Calculated properties

- Mg+W co-substituted rocksalt GaN (cation-site fractions: 12.5% Mg, 4.17% W), zero stress, one Ga₄₀Mg₆W₂N₄₈ special quasirandom structure (SQS): r²SCAN+rVV10 (remark: not checked against measurements) lattice constant a 4.239 Å
- amorphous In-Ga-Zn oxide (In:Ga:Zn = 2:1:2), In atom (bonded to 6 O; 3.55 Å from the defect) at interstitial H (charge -1; as H on metal; nearest metals Zn at 1.6 Å, In at 1.9 Å, Ga at 3.4 Å, Zn at 3.5 Å and Zn at 3.5 Å): r2SCAN (remark: not checked against measurements; a learned potential made the glass; usually not the lowest form at this charge; without the cell's charged background, about 0.2 eV higher per unit of positive charge; with the core hole its sign may differ) initial-state In 1s binding-energy shift (relative to its element's mean in the defect-free film) -0.30 eV, initial-state In 1s binding-energy shift (relative to the same atom without the defect) -0.58 eV
- bond-breaking step (CH₃)₂NNH₂* → CH₃N(CH₂)NH₂* + hydrogen adatom on molybdenum (110) with a preadsorbed CH₂CHCH₂ density of 2.7 nm⁻², 1.12 nm² surface supercell: harmonic transition-state theory on rev-vdW-DF2 (remark: this method missed its lab check on clean surfaces' barriers; may be too fast, as any rise to the separated fragments isn't counted) log10 of the forward rate constant in s⁻¹ (200 °C) 8.9, log10 of the forward rate constant in s⁻¹ (300 °C) 9.4, log10 of the forward rate constant in s⁻¹ (400 °C) 9.7
- wurtzite GaN (P63mc), Fe on Ga's site next to Li on Ga's site, charge +1, spin 3, about Cs symmetry, nucleus: Fe with 4 N at 1.84 to 1.95 Å, part of the defect and with the most spin: DD-PBE0 on HSE06 geometries (remark: transition-metal guests' couplings missed their lab check; may be spin-contaminated; the orbital term is left out, and may be large) isotropic ⁵⁷Fe hyperfine coupling a -9.48 MHz, axial ⁵⁷Fe hyperfine coupling b (A∥ = a + 2b) -1.33 MHz
- wet chemical oxidation of the Si-Si bond of Si(SiH₃)(OH)₂-SiH₃ (Si cluster model) with aqueous H₂O₂, stepwise oxidative pathway, 1 M etchant, 6 added explicit waters: LC-ωPBE-D3(BJ)/SMD//B3LYP-D4 (remark: this method missed its lab check) Gibbs energy of the reactant complex relative to the separated reactants (25 °C) 17.2 kJ/mol, Gibbs energy of the intermediate relative to the separated reactants (adduct, 25 °C) 70.3 kJ/mol, Gibbs energy of the second transition state relative to the separated reactants (Si-O forms, Si-Si breaks, O-O breaks and H transfer, 25 °C) 110.4 kJ/mol, Gibbs energy of the product complex relative to the separated reactants (25 °C) -521.9 kJ/mol
- hafnon (HfSiO₄), Ge dopant on a Hf site, total magnetic moment 0 μB for q = 0 and 1 μB for q = -1: HSE06 (remark: one charge is never the lowest (negative U); such energies were too low in their lab check) vertical emission energy if radiative (electron capture at charge 0) 1.44 eV, vertical photoionization energy (electron release from charge -1) 4.67 eV, vertical emission energy if radiative (hole capture at charge -1) 2.57 eV, vertical photoionization energy (hole release from charge 0) 5.80 eV
- dissociation of adsorbed Al(CH₃O)(CH₃)₂ into adsorbed Al(CH₃)₂ and CH₃O on the Al-terminated (110) surface of D0₂₃ ZrAl₃: RPBE//rev-vdW-DF2 activation barrier from the adsorbed reactant 0.61 eV, energy of the transition state relative to the gas-phase reactant -0.35 eV
- the gas-phase reaction Hf(CH3)2Cp2 + Si(OH)3(Si(OH)3) → Hf(Si(OH)3)(CH3)2Cp + Si(OH)3(cyclo[CHCHCHCHCH]), second reactant: a molecular model of an oxygen vacancy, which is an Si-Si bond; surface modeled: silica: transition-state theory with Eckart tunneling on PBE0-D3(BJ)//ωB97X-D3(BJ) (remark: not checked against measurements; another of the model's groups binds in the highest saddle, which may lie too low; part of the path wasn't followed, so the barrier may be higher; a far lower saddle may exist) log10 of the rate constant in cm³ molecule⁻¹ s⁻¹ (100 °C, high-pressure limit) -35.1, log10 of the rate constant in cm³ molecule⁻¹ s⁻¹ (200 °C, high-pressure limit) -31.4, log10 of the rate constant in cm³ molecule⁻¹ s⁻¹ (300 °C, high-pressure limit) -29.0, log10 of the rate constant in cm³ molecule⁻¹ s⁻¹ (400 °C, high-pressure limit) -27.3
- C (Fd-3m), Al on C's site next to Mg on C's site, charge 0, spin 1/2, about Cs symmetry, nucleus: Al with 6 C at 1.88 to 2.26 Å and 1 Mg at 2.16 Å, part of the defect, 1.93 Å from the atom with the most spin: HSE06 (remark: the isotropic part lacks core polarization) principal ²⁷Al hyperfine value (smallest in size) -57.1 MHz, principal ²⁷Al hyperfine value (middle in size) -81.8 MHz, principal ²⁷Al hyperfine value (largest in size) -85.3 MHz
- hydroxylated alpha-phase Al₂O₃ (0001) with 15.3 × 10¹⁴ bridging OH groups per cm², Cl atom (bonded to Nb; accepting an H bond from O; one of 5 alike) of intact adsorbed NbCl5, adsorbed at an areal density of 0.73/nm²: r²SCAN+rVV10 (remark: a bond of the surface opens) bond length Cl-Nb 2.36 Å, hydrogen-bond length from H to its acceptor (accepted from O) 2.16 Å, height above the adsorbate-free surface's top heavy atom 2.8 Å
- interstitial O atom in the vicinity of the a-Al₂O₃/a-InGaZnO₄ interface, 1.5 Å into the amorphous InGaZnO4 from interface 2, bonded to 1 In + 2 O at charge +2, bonded to 1 Al + 1 Ga + 1 In + 1 Zn at charge -2, Fermi level at the VBM of amorphous InGaZnO4, against O2 molecules: HSE06 (remark: one site in one model; not converged with the cell's size; not checked against measurements) formation energy (charge +2) -1.25 eV
- α-cristobalite SiO2(101) with 4.9 single silanols per nm², C atom (in C6H18N3Ta; bonded to 3 H and N; one of 6 alike) of the adsorbed product of the step O-Ta(NMe2)4* + H → O-Ta(NMe2)3* + HNMe2 (earlier: Ta(NMe2)5 binds at O-H and loses NMe2 as HNMe2), coverage 0.61 per nm²: r²SCAN+rVV10 (remark: the product may have lower forms) shortest bond length C-H 1.09 Å, longest bond length C-H 1.10 Å, bond length C-N 1.46 Å, height above the adsorbate-free surface's top heavy atom 2.7 Å